Simulation summary

Task: estimate the r²SCAN result for tetragonal CuNiLaAs2 [I-4m2].
Answer: mean atoms-in-molecules (AIM) basin volume for La 21.8 Å3, mean atoms-in-molecules (AIM) basin volume for Ni 13.3 Å3, mean atoms-in-molecules (AIM) basin volume for Cu 12.7 Å3 and mean atoms-in-molecules (AIM) basin volume for As 21.2 Å3